Computed values

near-interface As vacancy at Al2O3 on cation-terminated In0.5Ga0.5As(001), 1.9 Å into the In0.5Ga0.5As from interface 2, the lower cation-terminated (001) face of In0.5Ga0.5As against Al2O3, at a site bonded to 2 Ga + 2 In, Fermi level at the VBM of In0.5Ga0.5As, against grey As by DFT-HSE06 (remark: one site in one model; the defect moves or rebonds away from this site; includes a wider rearrangement of the stack; not checked against measurements) -> formation energy (charge -3) 5.50 eV
bare Ru(0001), reaction Ru(tmm)(CO)3 → C7H5O3Ru* + H* (by C-H scission; Ru(tmm)(CO)3 = tricarbonyl(trimethylenemethane)ruthenium) at a full inhibitor layer of HCOOH (bound by HCOOH → CHO2* + ½ H2; 7.6 per nm²), 1.57 nm² cell by optB88-vdW//r2SCAN+rVV10 (remark: not checked against measurements; the inhibitors move aside, over an unknown barrier) -> reaction energy (from the separated reactants to the adsorbed products) 2.30 eV
Al on Hf's site in free-standing monolayer 1T-HfS2 by DFT-HSE06 (remark: depends on the cell's size; not checked against measurements) -> formation energy when neutral (from fcc Al and hcp Hf) 3.89 eV
reaction Mo(N(CH3)2)2* → Mo(CH3NCH2)(N(CH3)2)* + H* on Mo(111) by r2SCAN+rVV10//rev-vdW-DF2 (remark: this method puts whole depositions too far uphill) -> reaction energy (each species adsorbed separately) -0.28 eV